Within DFT-r2SCAN, the (110) AlFe4Sc surface in F-43m (2 Fe termination above ScFe2Al) is found to have a workfunction of 3.70 eV. the (111) Rh3ScC surface in Pm-3m (a half layer of C termination above ScRh3) was studied in DFT-r2SCAN, where its E_surf equals 1.99 J/m^2. Within r2SCAN+rVV10 with HSE06 band edges, H_i in indium(III) selenide in Imm2 (in the growth that favours it most) is found to have a formation energy (E_F = E_g/2) of 0.68 eV. C_N in Ca2Ba3Si2N6 in C2/c (site 8f at 0.21 0.09 0.45, in the growth that favours it most) was studied in r2SCAN with HSE06 band edges, where its E_f(q = +1, E_F = E_VBM) equals 1.60 eV, its E_f(q = 0, E_F = E_VBM) equals 1.88 eV and its E_f(q = -1, E_F = E_VBM) equals 3.19 eV. Within DFT-r2SCAN, V_La^{0} in Cu2LaGe2 in I4/mmm (La-rich) is found to have a formation energy without structural relaxation of 4.86 eV and a change in net magnetic moment of 0.0 μB. Within r2SCAN with HSE06 band edges, Al on Ti's site in TiSnO4 in I41md (remark: further charges may be stable) is found to have an emission FWHM at 300 K for electron capture in charge state 0 of 0.67 eV. Within DFT-r2SCAN, the (01-12) IrRu2Ba3O9 surface in R-3m (a half layer of O termination above BaO) is found to have a workfunction of 3.48 eV. The (001) surface of YB2C2 in P4/mbm (ending in half a plane of Y over B2C2) was studied in DFT-r2SCAN, where its E_surf equals 1.77 J/m^2. N on O's site in β-V2O5 in P21/m (site 2e at 0.44 0.25 0.32) was studied in r2SCAN+rVV10 with HSE06 band edges (remark: further charges may be stable), where its number of unpaired electrons (q = +3) equals 0.00, its number of unpaired electrons (q = +2) equals 1 and its number of unpaired electrons (q = -1) equals 0.00. the (-122) AlKH4P4O14 surface in P-1 (H (out of HPO) termination above HO2 (out of HPO6), HPO, PO4 (out of HPO6), KAl, HPO6, PO (out of HPO) and HPO) was studied in r2SCAN+rVV10, where its E_surf equals 0.52 J/m^2. The (001) surface of NbN in I41md (ending in N over Nb and, on the other side, ending in Nb over N) was studied in DFT-r2SCAN, where its surface energy γ̄ (mean of top and bottom surfaces) equals 2.64 J/m^2 and its mean tensile surface stress averaged over in-plane directions equals 4.5 N/m. Within DFT-r2SCAN, a random alloy of Ga1.25Sb0.75O3 in C2/m (remark: The cell didn't keep the structure that is given, since its atoms moved up to 1.7 Å from their sites, so its values are those of a distorted form) is found to have an E_form of -1.67 eV per atom. Within r2SCAN+rVV10 with HSE06 band edges, S vacancy in Ba2BiInS5 in Cmc21 (site 4a at 0 0.5 0.91, in the growth that favours it most) (remark: further charges may be stable) is found to have a formation energy (E_F = E_g/2) of 1.37 eV. the (010) Pb4NaCs3 surface in Cmcm (Cs termination above 2 Pb, from the bulk band edges) was studied in DFT-HSE06, where its electron affinity equals 1.32 eV. The (010) surface of Fe11O12 in P-1 (ending in Fe3.5O3 (out of Fe4O3) over O and, on the other side, ending in 0.5 Fe (out of Fe4O3) over Fe3O4, Fe4O3 and O) was studied in r2SCAN+U, where its surface energy γ̄ (mean of top and bottom surfaces) equals 0.88 J/m^2, its occupied surface-state energy relative to the VBM equals 0.16 eV, its bulk CBM minus lowest unoccupied surface-state energy equals 0.44 eV and its mean tensile surface stress averaged over in-plane directions equals 2.3 N/m. Within DFT-r2SCAN, As on Si's site next to C on O's site in alpha-quartz SiO2 in P3221 (remark: As_Si–C_O(+1) can rearrange into a lower defect; As_Si–C_O can rearrange into a lower defect) is found to have a binding energy E_b ((As_Si–C_O)^{+1} formed from As_Si^{+1} + C_O^{0}, positive = bound) of 1.77 eV.